Calculated properties

formula; space group; case; method; remark; energy relative to the Amm2 order [meV/atom]
In3AlP2N2; Cm; -; PET-MAD-S 1.6 (machine-learned potential); -; 29.18
scandium lead tantalum oxide (ScPb₂TaO₆); Pmm2, no. 25; Pmm2 chemical order, 67% hetero-pairs; GGA-PBEsol; -; -1.896
WCr2B3; Cmcm; -; PBE+rVV10L; doubtful: it includes the strain energy of another functional's geometry; -4.238
ordered Hf₁.₅Zr₀.₅N; Imma, no. 74; -; r2SCAN meta-GGA; doubtful: it includes the strain energy of another functional's geometry; 2.146